Calculated properties

| crystal | symmetry | functional | result |
|---|---|---|---|
| CrS4Ta | P2/m | r2SCAN+rVV10 | average Bader volume of Cr 9.3 Å^3; average Bader volume of Ta 11.6 Å^3; average Bader volume of S 24.6 Å^3 |
| C12H24Cl4CuN6O8S2 | P-1 | r2SCAN+rVV10 | average Bader volume of Cl 26.8 Å^3 |
| MnH2Cl2 | C2/m | r2SCAN+U+rVV10 | average Bader volume of Mn 11.2 Å^3; average Bader volume of H 10.1 Å^3; average Bader volume of Cl 29.7 Å^3 |
| K2Li3GaO4 | P21/c | r2SCAN meta-GGA | average Bader volume of K 17.9 Å^3; average Bader volume of Li 3.0 Å^3; average Bader volume of Ga 9.1 Å^3; average Bader volume of O 17.1 Å^3 |
| C11H10O4 | P-1 | r2SCAN+rVV10 | average Bader volume of C 9.3 Å^3; average Bader volume of H 6.2 Å^3; average Bader volume of O 16.5 Å^3 |
| AlGa3N4 | Cm | r2SCAN meta-GGA | average Bader volume of Ga 9.1 Å^3; average Bader volume of Al 3.9 Å^3; average Bader volume of N 14.4 Å^3 |
| Bi2O6Ra3 | I4/mmm | r2SCAN meta-GGA | average Bader volume of Ra 29.0 Å^3; average Bader volume of Bi 19.4 Å^3; average Bader volume of O 16.3 Å^3 |
| Au8Ni2Zn | C2/m | r2SCAN meta-GGA | average Bader volume of Ni 11.1 Å^3; average Bader volume of Au 17.8 Å^3; average Bader volume of Zn 11.3 Å^3 |
| CeCm3(PO4)4 | Cm | r2SCAN+U | average Bader volume of Ce 16.8 Å^3; mean Bader volume per curium atom 16.4 Å^3; average Bader volume of P 2.8 Å^3; average Bader volume of O 14.8 Å^3 |
| Sr3RhO6 | R-3 | r2SCAN meta-GGA | average Bader volume of Sr 17.4 Å^3; average Bader volume of Rh 9.8 Å^3; average Bader volume of O 16.0 Å^3 |
| Br6CaMnRb2 | R-3 | r2SCAN+U+rVV10 | average Bader volume of Rb 30.0 Å^3; average Bader volume of Ca 13.3 Å^3; average Bader volume of Mn 12.0 Å^3; average Bader volume of Br 39.6 Å^3 |
| AlMn6V5 | Immm | r2SCAN meta-GGA | average Bader volume of V 11.7 Å^3; average Bader volume of Mn 15.1 Å^3; average Bader volume of Al 11.2 Å^3 |
| Ni2Zn5 | P4/mbm | r2SCAN meta-GGA | average Bader volume of Ni 12.5 Å^3; average Bader volume of Zn 13.3 Å^3 |
| AuLaPdSr | Amm2 | r2SCAN meta-GGA | average Bader volume of Sr 19.6 Å^3; average Bader volume of La 25.1 Å^3; average Bader volume of Pd 30.9 Å^3; average Bader volume of Au 33.8 Å^3 |
| As2CLa6 | P2_1/c | r2SCAN+rVV10 | average Bader volume of La 29.3 Å^3; average Bader volume of C 17.4 Å^3; average Bader volume of As 33.0 Å^3 |
| InLa6Sb | P4/mmm | r2SCAN meta-GGA | average Bader volume of La 29.2 Å^3; average Bader volume of In 40.9 Å^3; average Bader volume of Sb 41.0 Å^3 |
| BiInS | Pnma | r2SCAN+rVV10 | average Bader volume of Bi 35.3 Å^3; average Bader volume of In 21.9 Å^3; average Bader volume of S 29.2 Å^3 |
| SrPbGeO5 | C2/c | r2SCAN meta-GGA | average Bader volume of Sr 16.9 Å^3; average Bader volume of Pb 13.7 Å^3; average Bader volume of Ge 8.1 Å^3; average Bader volume of O 15.2 Å^3 |
| CsSe2Sm | R-3m | r2SCAN+rVV10 | average Bader volume of Cs 37.4 Å^3; average Bader volume of Sm 18.9 Å^3; average Bader volume of Se 38.2 Å^3 |
| AsAtZn2 | I-42d | r2SCAN+rVV10 | average Bader volume of Zn 17.9 Å^3; average Bader volume of As 30.4 Å^3; average Bader volume of At 45.4 Å^3 |
| GaLa4OSb | Cmcm | r2SCAN+rVV10 | average Bader volume of La 26.0 Å^3; average Bader volume of Ga 38.1 Å^3; average Bader volume of Sb 43.3 Å^3; average Bader volume of O 12.7 Å^3 |
| Cl9CrCu2K3 | C2/m | r2SCAN+U | average Bader volume of K 21.8 Å^3; average Bader volume of Cu 12.2 Å^3; average Bader volume of Cr 9.2 Å^3; average Bader volume of Cl 28.9 Å^3 |
| AsAu2BiCs4 | Amm2 | r2SCAN+rVV10 | average Bader volume of Cs 39.4 Å^3; average Bader volume of Au 34.2 Å^3; average Bader volume of Bi 47.3 Å^3; average Bader volume of As 37.7 Å^3 |
| C2H8CdCl2N4S2 | Pmn2_1 | r2SCAN+rVV10 | average Bader volume of Cd 18.9 Å^3; average Bader volume of C 6.1 Å^3; average Bader volume of N 15.3 Å^3; average Bader volume of H 3.1 Å^3; average Bader volume of S 27.7 Å^3; average Bader volume of Cl 31.4 Å^3 |